DFT results

At the HSEsol level, tetragonal tritin tetroxide (Sn3O4) (P42/mbc, no. 135) shows a calculated E_g^dir of 2.47 eV, a calculated density of 6.14 g/cm3 and an energy relative to competing phases of 61 meV atom⁻¹.